Formula, Symmetry, Theory, Remark, Formation energy referenced to the P-62m phases of CaHgP and CaHgAs [meV/atom]
Ca3Hg3AsP2, P-62m, PET-MAD-S 1.6 (machine-learned potential), doubtful: the cell and its end members may not have kept one structure, -8.125